1. tetragonal GaNi$_4$Si$_7$ [I4$_1$/a, No. 88]: DFT-r2SCAN shear modulus 74 GPa, Young's modulus 193 GPa
2. rhombohedral GaMgSbTe [R3m, No. 160]: DFT-HSE06 calculated least direct gap 1.10 eV, calculated band gap with spin-orbit coupling 0.86 eV
3. NaMg4Ta9Zn2B24 [P6/mmm]: DFT-r2SCAN net moment 0.00 μB per atom
4. Ni2In2O7 [Fd-3m]: r²SCAN+U volume 10.0 Å³ per atom
5. rhombohedral ordered Hg$_{0.25}$Cd$_{0.75}$Te$_2$ [R-3, No. 148], (21-31) surface plane: r²SCAN+rVV10 (remark: perhaps lowered by a distortion) surface energy 0.38 J/m²
6. Na18PtV5Cl36 [P2]: DFT-HSE06 (remark: the magnetic order is undecided) net moment 0.18 μB per atom
7. Cd3ZnTe2Se2 [Pmn21], (230) surface: r²SCAN+rVV10 surface energy 0.37 J/m²
8. tetragonal CdSiP$_2$ (cadmium silicon diphosphide) [P4$_1$2$_1$2, No. 92]: r²SCAN+rVV10 energy of formation -0.18 eV per atom [expt.: CdSiP2 (I-42d): formation enthalpy = -108.8 kJ/mol]
9. rhombohedral ordered Sr$_{0.75}$Ca$_{2.25}$N$_2$ [R-3, No. 148]: r²SCAN+U bulk modulus 66 GPa
10. Sc2ZrN [P63/mmc], neutral N vacancy: DFT-r2SCAN change of the net moment by a vacancy 1.16 μB
11. cubic TaTiBa$_2$O$_6$ [Fm-3m, No. 225]: DFT-r2SCAN bulk modulus 156 GPa
12. monoclinic Ga$_2$In$_5$N$_7$ [P2$_1$, No. 4]: DFT-r2SCAN net moment 0.00 μB per atom
13. tetragonal BiAgF$_4$ [I4$_1$/amd, No. 141]: DFT-r2SCAN volume 15.2 Å³ per atom
14. Ba9Pd6O2 [R-3], (02-21) surface: DFT-PBEsol work function 2.09 eV
15. RbBa7Sc4Nb4O24 [P-43m]: DFT-PBEsol net moment 0.00 μB per atom
16. trigonal Ti$_9$O$_2$N$_4$ [P-3c1, No. 165]: DFT-r2SCAN energy of formation -1.85 eV per atom
17. rhombohedral Ca$_5$O$_4$S [R-3m, No. 166], N replacing O (N$_{\mathrm{O}}$): the study of a defect (r²SCAN, against HSE06's band edges, with one trapped carrier's self-interaction removed) defect's formation energy in mid-gap, under the growth that favours it -0.25 eV
18. orthorhombic Cd$_2$MgSe$_3$ [Cmc2$_1$, No. 36]: r²SCAN+rVV10 energy of formation -0.97 eV per atom
19. AcZrO2N [Pnma]: DD-RSH-CAM with spin-orbit coupling calculated excess of the least direct gap over the band gap by DD-RSH-CAM 0.00 eV
20. monoclinic LiBiO$_4$H$_2$ [C2/c, No. 15]: r²SCAN+rVV10 density 5.58 g/cm³, energy above competing phases 22 meV/atom, cohesive energy 3.79 eV/atom
21. tetragonal ordered Mg$_{0.75}$Zn$_{0.25}$O [I4/mmm, No. 139]: DFT-r2SCAN net moment 0.00 μB per atom
22. tetragonal Co$_4$Ce$_3$CaSi$_4$ [P4mm, No. 99]: DFT-r2SCAN energy of formation -0.58 eV per atom
23. β-yttrium sulfide fluoride: DFT-HSE06 calculated band gap 3.58 eV
24. rhombohedral Ta$_2$BiS$_4$ [R32, No. 155]: r²SCAN+rVV10 volume 20.7 Å³ per atom